Simulation summary

molybdenum tetraboride (MoB4) (space group No. 71) by DFT (PBEsol) -> density of states within about 0.2 eV of the Fermi energy 0.082 states/eV per atom
(10-11) OsPt4 surface (space group No. 166), film thickness 4.8 Å by r2SCAN meta-GGA -> density of states within about 0.2 eV of the Fermi energy 1.196 states/eV per atom
TiTaNbMo3 (space group No. 35) by r²SCAN+rVV10 -> density of states within about 0.2 eV of the Fermi energy 0.855 states/eV per atom
(100) PdNiSi2 surface (space group No. 31), film thickness 10.2 Å by DFT (PBE) -> density of states within about 0.2 eV of the Fermi energy 0.367 states/eV per atom
(010) Pd2SiGe surface (space group No. 26), film thickness 12.3 Å by DFT-LDA -> density of states within about 0.2 eV of the Fermi energy 0.418 states/eV per atom
Y2C2IBr (space group No. 8) by DFT-LDA -> density of states within about 0.2 eV of the Fermi energy 0.282 states/eV per atom
VSe (space group P63/mmc), (10-10) surface, 6.3 Å film by DFT (PBE) -> density of states within about 0.2 eV of the Fermi energy 0.966 states/eV per atom
(110) Ti2CrN3 surface (space group No. 139), film thickness 6.3 Å by DFT-LDA -> density of states within about 0.2 eV of the Fermi energy 0.300 states/eV per atom, electron spin polarization in an energy window around EF -4.54 %, maximum local spin moment 2.808 μB
(001) pyrite-type nickel diarsenide surface (space group No. 205), film thickness 11.6 Å by r2SCAN meta-GGA -> density of states within about 0.2 eV of the Fermi energy 0.211 states/eV per atom
InSb (space group Pmmn) by DFT-LDA (remark: doubtful) -> density of states within about 0.2 eV of the Fermi energy 0.580 states/eV per atom, average Fermi velocity 8.865 10⁵ m/s
TaSnSe4 (space group P2/m), sheet, 2 layers by vdW-DF-C09 -> density of states within about 0.2 eV of the Fermi energy 0.416 states/eV per atom
AuCu3Sn4 (space group C2/m), (010) surface, 4.3 Å film by DFT-LDA -> density of states within about 0.2 eV of the Fermi energy 0.394 states/eV per atom
copper diselenide (CuSe2) (space group No. 58) by DFT (PBE) -> density of states within about 0.2 eV of the Fermi energy 0.485 states/eV per atom
TiTa2W3 (space group P2/m), (100) surface, 5.6 Å film by r2SCAN meta-GGA -> density of states within about 0.2 eV of the Fermi energy 1.169 states/eV per atom
PtAu2Cu9 (space group P-3m1), (0001) surface, 19.2 Å film by DFT (PBE) (remark: doubtful) -> density of states within about 0.2 eV of the Fermi energy 0.343 states/eV per atom
(110) zincblende tantalum(IV) carbide surface, film thickness 3.4 Å by r²SCAN+SOC -> density of states within about 0.2 eV of the Fermi energy 1.019 states/eV per atom
(100) Hf5TiC6 surface (space group No. 12), film thickness 4.8 Å by DFT (PBEsol) -> density of states within about 0.2 eV of the Fermi energy 0.446 states/eV per atom
Cd (space group I4/mmm) by WC -> density of states within about 0.2 eV of the Fermi energy 0.309 states/eV per atom, average Fermi velocity 14.27 10⁵ m/s
(001) FeTi2S4 surface (space group No. 12), film thickness 15.0 Å by DFT (PBEsol) (remark: doubtful) -> density of states within about 0.2 eV of the Fermi energy 0.472 states/eV per atom
delafossite PtCoO2 by DFT (PBEsol) (remark: doubtful) -> density of states within about 0.2 eV of the Fermi energy 0.196 states/eV per atom
half-Heusler LuPtBi by DFT (PBE) -> density of states within about 0.2 eV of the Fermi energy 0.077 states/eV per atom
Zr2Fe (space group I4/mcm) by r²SCAN+rVV10 -> density of states within about 0.2 eV of the Fermi energy 0.872 states/eV per atom
(110) VPtSi surface (space group No. 216), film thickness 10.2 Å by revPBE (remark: doubtful) -> density of states within about 0.2 eV of the Fermi energy 0.750 states/eV per atom, electron spin polarization in an energy window around EF 4.07 %, maximum local spin moment 1.652 μB
(10-10) EuIn2Bi2 surface (space group No. 164), film thickness 13.9 Å by DFT (PBEsol) (remark: doubtful) -> density of states within about 0.2 eV of the Fermi energy 0.705 states/eV per atom, electron spin polarization in an energy window around EF 50.92 %